With rev-vdW-DF2, we obtain for H substituting for one Al atom in the outermost atomic layer of Al-terminated NiAl(100) (H off-centre in the vacancy, vacancy formation energy included) (remark: metastable, as the impurity lies lower away from the site) a height of H relative to the top atomic plane of the clean surface of -0.37 Å, a shift of H from its lattice site of 1.18 Å, a shortest H–Ni distance of 1.66 Å, a shortest H–Al distance of 1.94 Å, a Bader effective charge of H of -0.36 e and a maximum host-atom displacement Δr_max of 0.14 Å. Calculations on atomic H on the Cu(100) surface (the most weakly bound atom of an adsorbed layer of 15.4 H atoms/nm² (9 per cell), with the others left on the surface, most stable site) with rev-vdW-DF2 yield a height of H relative to the top atomic plane of the clean surface of 0.67 Å, a shortest H–Cu distance of 1.86 Å, a r(H···H) to the closest other H in the layer of 2.55 Å and a Bader effective charge of H of -0.24 e.